Computed values

| Formula | Case | Functional | Remark | Result |
|---|---|---|---|---|
| clean Rh(111) surface | Cl atom (in ClIn; bonded to In) of reacted InCl3 (split into ClIn (on Rh) and 2 × Cl (on Rh)), coverage 1.01 per nm² | r2SCAN+rVV10 | other products may be lower | d(Cl–In) 2.31 Å; height relative to the topmost heavy atom of the surface before adsorption 4.5 Å |
| hydroxylated alpha-phase Al$_2$O$_3$ (0001) with 15.3 × 10¹⁴ bridging OH groups per cm² | Cl atom (bonded to In; accepting an H bond from O; one of 3 alike) of intact adsorbed InCl3, coverage 0.73 per nm² | r2SCAN+rVV10 | - | d(Cl–In) 2.40 Å; d(H···A) of the H-bond accepted from O 2.08 Å; height relative to the topmost heavy atom of the surface before adsorption 2.9 Å |